DFT results

transition-state theory on optB88-vdW//r2SCAN+rVV10 gives the reaction HfCp(NMe2)3 → C11H22HfN3* + H* (by C-H scission; HfCp(NMe2)3 = (cyclopentadienyl)tris(dimethylamido)hafnium) at a full inhibitor layer of CF3COOH (bound by CF3COOH → C2O2F3* + ½ H2; 6.3 per nm²), less one molecule per cell, on bare Ru(0001) slab (1.57 nm² supercell, gas pressure 10 Pa) (remark: not checked against measurements; the adsorbed precursor is ionized, so this holds only at about one per cell; with estimated vibrations) an Arrhenius Ea of the reaction from the adsorbed state at 250 °C of 1.54 eV and a decadic logarithm of the rate coefficient in s⁻¹ for reaction out of the adsorbed state at 250 °C of -6.5. HSE06-D3(BJ)//r2SCAN+rVV10 gives methoxo(methyl)bis(methylcyclopentadienyl)hafnium adsorbed on a full inhibitor layer of (dimethylamino)trimethylsilane (bound by SiMe3(NMe2) + H* → SiC3H9* + C2H7N; 2.5 per nm²) on amorphous HfO2 surface bearing 6.7 OH groups per nm² (1.19 nm² supercell) (remark: not checked against measurements; includes a rearrangement of the surface; one patch of a glass that a learned potential made) a molecular adsorption energy, E(surface + molecule) − E(surface) − E(molecule) of -0.93 eV. B2GP-PLYP-D3(BJ)//ωB97X-D3(BJ) predicts that the gas-phase dissociative electron attachment e⁻ + AlH2(OEt) → AlH(OEt)⁻ + H (remark: not checked against measurements) has a 0 K thermochemical threshold energy of 2.47 eV. DD-PBE0 on HSE06 geometries gives Si on Ga's site next to interstitial O in InGaZnO4 (P2/m) (Ga and Zn ordered in rows, charge 0, spin 1/2, about C1 symmetry, nucleus: Si with 5 O at 1.70 to 1.74 Å, part of the defect, 1.7 Å from the atom with the most spin) (remark: this charge is never the stable one) a net unpaired spin inside the atomic Voronoi polyhedron of -0.013 electrons. PBE0-D3(BJ)//ωB97X-D3(BJ) gives the gas-phase dissociative ionization e⁻ + HfF2(NMe2) → HfF2 + NMe2⁺ + 2 e⁻ (remark: not checked against measurements; the spin-orbit correction may lower a closed shell slightly too much; a ground state's spin is unsure; the ion is taken intact, though it has a lower isomer) a 0 K thermochemical threshold energy of 12.71 eV. transition-state theory on optB88-vdW//r2SCAN+rVV10 predicts that HfCl4 adsorbed on a full inhibitor layer of butanoic acid (bound by nPrCOOH + NH2* → C4H7O2* + NH3; 4.3 per nm²), less one molecule per cell, on amorphous Si3N4 with 4.3 NH2 and 4.3 NH per nm² (1.16 nm² cell) (remark: not checked against measurements; one patch of a glass that a learned potential made; the slab has a lower form; with estimated vibrations) has an Arrhenius activation energy of molecular desorption at 250 °C of 1.49 eV, a log10 of the rate coefficient for molecular desorption in s⁻¹ at 150 °C of 0.0, a log10 of the rate coefficient for molecular desorption in s⁻¹ at 250 °C of 3.4 and a log10 of the rate coefficient for molecular desorption in s⁻¹ at 350 °C of 5.7. PBEsol + Boltzmann transport with a constant relaxation time predicts that HfAuGa (P-6m2) (cell and coordinates from the r²SCAN meta-GGA) (remark: the same calculation in r2SCAN missed its lab check on Hall coefficients for a constant mean free path; the mean Hall coefficient's sign depends on the scattering that is assumed) has an ordinary low-field Hall coefficient RH for B ∥ a at 295 K (negative for electrons) of 12.7 ×10⁻¹⁰ m³/C, an ordinary part of the weak-field Hall coefficient at 295 K for H//c (RH < 0 if electron-like) of 33.9 ×10⁻¹⁰ m³/C and an orientation-averaged normal Hall coefficient at 295 K (low field, negative for n-type conduction) of 19.7 ×10⁻¹⁰ m³/C. r2SCAN molecular dynamics predicts that one impact of a neutral 25 eV He atom on bare W(100) (incident along the normal, on a line that passes 0.46 Å from W at the top and 1.80 Å from W 1.5 Å below the top, slab at 0 K, depths below the host's highest atom, negative above it) (remark: one trajectory, not a mean) has an E_kin of the projectile at 13 fs of 22.46 eV, an E_kin of the projectile at 16.9 fs of 23.21 eV, an E_kin of the projectile at 20.8 fs of 23.56 eV, an E_kin of the projectile at 22.7 fs of 23.61 eV and an E_kin of the projectile at 26.6 fs of 23.64 eV. RPBE//rev-vdW-DF2 gives Ru(cyclo[CCHCHCHCH]) adsorbed on Al-terminated RuAl(100) (remark: the same calculation in rev-vdW-DF2 missed its lab check) a formation energy relative to Ru(s), CH4(g) and H2(g) of 6.95 eV. rev-vdW-DF2 predicts that an ordered monolayer of the aminosilane C8H21NSi (O-H* + R-SiMe2(NMe2) → O-SiMe2R* + HNMe2, R = butyl) on (0001)-oriented α-Al2O3 with a hydroxylated surface (15.3 bridging OH sites/nm²) (remark: not checked against measurements; a small difference, which magnifies errors) has a reaction energy ΔEr per molecule inserted into the monolayer (from 2.04 to 2.56 molecules/nm², negative if downhill) of -0.7 eV and a reaction energy ΔEr per molecule inserted into the monolayer (from 2.56 to 3.41 molecules/nm², negative if downhill) of 2.9 eV. harmonic transition-state theory on RPBE//rev-vdW-DF2 gives SiCl4(ads) → SiCl3(ads) + Cl(ads) on the Mo(110) surface (remark: the saddle is mainly another motion than the bond's breaking; further bonds break past the saddle; the reactant is unbound in this method, so this means little) a log10(k1/s⁻¹), forward step, T = 200 °C of 11.5, a log10(k1/s⁻¹), forward step, T = 300 °C of 11.7 and a log10(k1/s⁻¹), forward step, T = 400 °C of 11.8. detailed balance with unit sticking on optB88-vdW//rev-vdW-DF2 predicts that cyclo[C(CH2CH3)(SiI3)CHCHCHCH] adsorbed on Ni-terminated δ-Ni2Si(100) (axes b < a < c) (remark: the same calculation in rev-vdW-DF2 missed its lab check on binding energies) has a log10 k_des (s⁻¹) at 200 °C of -1.2, a log10 k_des (s⁻¹) at 300 °C of 2.5 and a log10 k_des (s⁻¹) at 400 °C of 5.1. rev-vdW-DF2 gives *AlCl2I → *AlClI + *Cl on Al3Ta(110) (Al-terminated) (remark: this method puts whole depositions too far uphill) an energy change of the surface reaction, each species adsorbed on its own of 0.44 eV. r2SCAN gives PdBe5 (F-43m) (cell and coordinates from the r²SCAN meta-GGA) an average Fermi velocity of 5.30 ×10⁵ m/s. rev-vdW-DF2//r2SCAN+rVV10 predicts that tetrakis(dimethylamido)hafnium adsorbed on a full inhibitor layer of hexafluoroacetylacetone (enol) (bound by Hhfac → C5HO2F6* + ½ H2; 2.7 per nm²), less one molecule per cell, on bare Cu(111) slab (1.48 nm² supercell) (remark: not checked against measurements; the inhibitors move aside, over an unknown barrier) has a molecular adsorption energy, E(surface + molecule) − E(surface) − E(molecule) of -0.86 eV. HSE06 ΔSCF on r2SCAN geometries gives an amorphous mixed oxide of indium, gallium and zinc in the atomic proportions 3:1:1 (sample 2, generated by quenching, no defect introduced) (remark: such values missed their lab check; a learned potential made the glass) a shift in the average binding-energy separation (O 1s minus In 3d) with respect to crystalline In2O3 of -0.11 eV, a change in the site-averaged binding-energy spacing ΔEB(O 1s − Ga 2p) on going from crystalline β-Ga2O3 to the sample of -0.40 eV and a shift in the average binding-energy separation (O 1s minus Zn 2p) with respect to crystalline ZnO of -0.46 eV.